Simulation summary

The reaction MoCl5 → MoCl4* + Cl* on amorphous SiO<sub>2</sub> surface with 4.1 F atoms per nm² (1.45 nm² of surface per supercell) was studied in rev-vdW-DF2//r²SCAN+rVV10 (remark: not checked against measurements; one patch of a glass that a learned potential made; the slab has a lower form), where its energy change of reaction from isolated reactants to adsorbed products equals -0.80 eV.

Within r²SCAN+rVV10//PBE0-D3(BJ), the gas-phase reaction Al(N(CH3)2)2(acac) → Al(N(CH3)2)2(CH3) + CH3C(O)CHCO (acac: acetylacetonate) (remark: not checked against measurements) is found to have an enthalpy of reaction at 298 K of 340.0 kJ/mol.

Within harmonic transition-state theory on optB88-vdW//rev-vdW-DF2, the decomposition of surface-bound NH<sub>3</sub> to surface-bound NH<sub>2</sub> and H on Mo(110) with 10.7 coadsorbed O atoms per nm² (slab area 1.12 × 10⁻¹⁴ cm² per cell) (remark: the same calculation in rev-vdW-DF2 missed its lab check on clean surfaces' barriers; the layer rearranges into a lower form than its reference; the layer has a lower arrangement that the search missed; the barrier may be too high, as the path starts above the reactants' lowest state) is found to have a log10 of the reverse rate constant in s⁻¹ at 300 °C, per site at unit coverages of 0.2.

Within DFT (PBEsol), the band of the symmetric Si-Cl stretch of Cl bonded to Si (mixed with the Si-Si stretch of Si bonded to three Cl and Si; one mode per cell) at the reacting site after the step SiHCl3(g) → SiCl3* + H* (at two bonded surface atoms (bare Si and bare Si)) on otherwise H-saturated Si(110) surface (computational cell 1.3 nm² in area) (remark: not checked against measurements; the product may have lower forms; rough, from few k-points) is found to have an integrated IR absorption intensity per cell, summed over both in-plane polarisations of 2.7 km/mol.